Calculated properties

| Compound | Space group | System | Method | Remark | Work function Φ [eV] |
|---|---|---|---|---|---|
| orthorhombic NbWMo₂ | Immm | (100) face, d_slab = 11.1 Å | HISS | - | 3.86 |
| TiTaMoIr | - | (110)-cut slab, ~9 Å thick, outermost Ir replaced by Rh | r²SCAN | - | 4.60 |
| trigonal Ti₄Nb₃Pt₂ | P3̄m1 | (101̄0) face, d_slab = 7.7 Å | HSE06 | - | 3.80 |
| orthorhombic TiPdSi | Pnma | (110) face, d_slab = 6.4 Å | r²SCAN | - | 4.06 |
| trigonal Ir₇Rh₂ | P3̄1m | (112̄0) face, d_slab = 4.7 Å | HSE06 | - | 5.27 |
| orthorhombic ZrTa₂C | Cmmm | (100) face, d_slab = 7.2 Å | MGGAC | - | 4.57 |
| CoTi2Si2 | P4/mbm | (100) surface, 11.8 Å film | r²SCAN | - | 4.05 |
| rhombohedral Hf₂AsP | R3̄m | (101̄0) face, d_slab = 5.3 Å | HSE06 | - | 4.10 |
| La3W2N6 | I4/mmm | (101) surface, 3.9 Å film | r²SCAN+SOC | - | 2.21 |
| Mo₂C | - | (112̄0)-cut slab, ~10 Å thick, outermost Mo replaced by W | vdW-DF3-opt2 | - | 4.61 |
| cubic TiAuZn₂ | Fm3̄m | (110) face, d_slab = 6.6 Å | r²SCAN | - | 4.47 |
| tetragonal Zr₄AuAs | P4/mcc | (101) face, d_slab = 8.4 Å | r²SCAN | - | 3.64 |
| CaMgSb | I4/mmm | (100) surface, 6.6 Å film | HISS | doubtful | 3.63 |
| monoclinic La₆GeTe₃S₂ | C2/m | (010) face, d_slab = 12.9 Å | r²SCAN+D3(BJ)-ATM+SOC | - | 2.44 |
| monoclinic Pd₄Cu₃In₂ | C2/m | (010) face, d_slab = 8.1 Å | HSE06 | - | 4.40 |
| La₂SnO | - | (001)-cut slab, ca. 9 Å thick, in the ordered crystal's own setting, outermost La sites occupied by Lu | HISS | doubtful: this k-mesh is coarse for a metal | 3.82 |
| tetragonal Pt₈Ge | I4/mmm | (100) face, d_slab = 8.3 Å | r²SCAN | - | 5.13 |
| tetragonal Mg₃PtAu₂ | P4/mmm | (101) face, d_slab = 9.1 Å | PBEsol | - | 3.90 |
| tetragonal Sr₃BiS₄ | I4/mmm | (100) face, d_slab = 6.0 Å | PBEsol | doubtful | 2.30 |
| orthorhombic Hf₂TaNbGe₂ | Immm | (001) face, d_slab = 14.7 Å | HSE06 | - | 3.13 |
| InGa3 | I4/mmm | (100) surface, 6.1 Å film | optB88-vdW | - | 4.13 |
| tetragonal ZrNiSi | P4/nmm | (001) face, d_slab = 6.3 Å | LDA | - | 3.29 |
| Mo6Ni7 | R-3m | (10-11) surface, 4.0 Å film | r²SCAN | - | 4.37 |
| trigonal PtAu₂ | P3̄m1 | (101̄0) face, d_slab = 12.2 Å | LDA | - | 5.54 |